{"formula": "Ti₂VMoSi₈", "sg": "C222, #21", "xc": "PET-OMat-S (machine-learned potential)", "bulk elastic modulus [GPa]": 166}
{"formula": "Co₂AgCu", "sg": "P4mm, #99", "xc": "MACE-MPA-0 (machine-learned potential)", "bulk elastic modulus [GPa]": 123}
{"formula": "L10 AgAu", "xc": "MACE-MPA-0 (machine-learned potential)", "bulk elastic modulus [GPa]": 103}
{"formula": "YSc₂In₂N₅", "sg": "C2/m, #12", "xc": "SevenNet-l3i5+D3(BJ) (machine-learned potential)", "bulk elastic modulus [GPa]": 181}
{"formula": "LuBiV₂O₈", "sg": "I-4, #82", "xc": "PET-OMat-S (machine-learned potential)", "bulk elastic modulus [GPa]": 138}
{"formula": "In₄Sb₂AsP", "sg": "P-42m, #111", "xc": "PBE+D3(BJ)", "bulk elastic modulus [GPa]": 49}
{"formula": "MnFeNi", "sg": "I4mm, #107", "xc": "MEAM (force field)", "remark": "not the ground state", "bulk elastic modulus [GPa]": 161}
{"formula": "IrCoGeSi", "sg": "P2₁, #4", "xc": "DFT (PBE)", "bulk elastic modulus [GPa]": 168}
{"formula": "Al₄As₃P", "sg": "Cm, #8", "xc": "PET-OMat-S (machine-learned potential)", "bulk elastic modulus [GPa]": 69}
{"formula": "CdHg₅S₆", "sg": "P31m, #157", "xc": "Stillinger-Weber (force field)", "bulk elastic modulus [GPa]": 67}
{"formula": "Mg3Zn3GaAl3O12", "sg": "Cm", "xc": "MACE-MPA-0 (machine-learned potential)", "bulk elastic modulus [GPa]": 155}
{"formula": "Sc₃BiO₆", "sg": "R3, #146", "xc": "DFT (PBEsol)", "bulk elastic modulus [GPa]": 157}
{"formula": "Ag₃NbTe₂S₂", "sg": "Cmm2, #35", "xc": "DFT (PBEsol)", "bulk elastic modulus [GPa]": 28}
{"formula": "Ta₃Nb", "sg": "Fm-3m, #225", "xc": "MACE-MPA-0 (machine-learned potential)", "bulk elastic modulus [GPa]": 186}
{"formula": "Au6Cu", "sg": "R-3m", "xc": "PET-MAD-S 1.6 (machine-learned potential)", "bulk elastic modulus [GPa]": 123}
{"formula": "Sn₃GeSi₈", "sg": "C2, #5", "xc": "PET-OMAD-S (machine-learned potential)", "bulk elastic modulus [GPa]": 69}
{"formula": "zincblende SiGe", "sg": "F-43m, #216", "xc": "DFT-LDA", "bulk elastic modulus [GPa]": 83}
{"formula": "NbMo", "sg": "P2/m", "xc": "MACE-MPA-0 (machine-learned potential)", "bulk elastic modulus [GPa]": 247}
{"formula": "Rh₃Co₂Ni", "sg": "R32, #155", "xc": "SevenNet-0 (machine-learned potential)", "bulk elastic modulus [GPa]": 171}
{"formula": "In₃Ga₂P₄As", "sg": "Imm2, #44", "xc": "PET-OMAD-S+D3(BJ) (machine-learned potential)", "bulk elastic modulus [GPa]": 72}
{"formula": "SnGeSi₈C₁₀", "sg": "C222, #21", "xc": "PET-OMat-S (machine-learned potential)", "bulk elastic modulus [GPa]": 191}
{"formula": "InGa₃AlAs₅", "sg": "Imm2, #44", "xc": "DFT (PBEsol)", "bulk elastic modulus [GPa]": 67}
{"formula": "diamond cubic Si", "sg": "Fd-3m", "xc": "DFT (PBEsol)", "bulk elastic modulus [GPa]": 94, "measured": "bulk modulus 97.83 GPa (diamond, single crystal, from stiffness constants)"}
{"formula": "Fe3Co4Ni5", "sg": "Pm", "xc": "SevenNet-0 (machine-learned potential)", "bulk elastic modulus [GPa]": 147}